## initially bare Si0.5Ge0.5(100), with buckled dimers (p(2×2)), after adsorbing 3.3 Br per nm², surface unit cell of 1.23 nm²
r²SCAN+rVV10 results
remark: one random arrangement of the alloy; this method missed its lab check on level shifts
shift of the vacuum level from the unmodified surface, relative to the potential deep in the slab: 0.54 eV

## HF-covered hydroxylated monoclinic HfO2(-111) (terminal OH 2.3 nm⁻², bridging OH 2.3 nm⁻², HF 4.6 nm⁻²), surface unit cell of 1.31 nm²
r²SCAN+rVV10 results
remark: a rebuilt layer, which a real surface needn't reach
shift of the vacuum level from the unmodified surface, relative to the potential deep in the slab: -0.49 eV

## reconstructed clean β-Si3N4(0001) surface after replacement of 2.0 N atoms per nm² with 3 F each, surface unit cell of 1.50 nm²
r²SCAN+rVV10 results
remark: a rebuilt layer, which a real surface needn't reach
shift of the vacuum level from the unmodified surface, relative to the potential deep in the slab: 0.74 eV

## Si(100) 2×1 with both atoms of every dimer bearing one H, after 2.5 HF per nm² have adsorbed, surface unit cell of 1.18 nm²
r²SCAN+rVV10 results
remark: a rebuilt layer, which a real surface needn't reach; this method missed its lab check on level shifts
shift of the vacuum level from the unmodified surface, relative to the potential deep in the slab: 0.32 eV

## (0001)-oriented α-quartz SiO2 taken from a bare surface of siloxane bridges to a loading of 3.5 adsorbed HBr per nm², surface unit cell of 1.44 nm²
rev-vdW-DF2//r²SCAN+rVV10 results
remark: a rebuilt layer, which a real surface needn't reach
shift of the vacuum level from the unmodified surface, relative to the potential deep in the slab: -0.62 eV

## initially bare α-Al2O3(0001), after replacing 10.2 O per nm² by 2 F each, 1.37 nm² cell
RPBE//r²SCAN+rVV10 results
remark: a rebuilt layer, which a real surface needn't reach
shift of the vacuum level from the unmodified surface, relative to the potential deep in the slab: 2.82 eV

## reconstructed clean β-Ga2O3(010) surface after replacement of 2.9 O atoms per nm² with 2 Cl each, surface unit cell of 1.37 nm²
HSE06//r²SCAN+rVV10 results
remark: a rebuilt layer, which a real surface needn't reach
shift of the vacuum level from the unmodified surface, relative to the potential deep in the slab: -0.29 eV

## initially bare rutile TiO2(110) surface at HBr coverage of 3.5 nm⁻², surface unit cell of 1.15 nm²
HSE06//r²SCAN+rVV10 results
remark: sensitive to the slab's thickness
shift of the vacuum level from the unmodified surface, relative to the potential deep in the slab: 0.66 eV

## AlN(10-10), with one NH2 on each top Al and one H on each top N, after adsorbing 2.2 HF per nm², surface unit cell of 0.93 nm²
RPBE//r²SCAN+rVV10 results
shift of the vacuum level from the unmodified surface, relative to the potential deep in the slab: 0.24 eV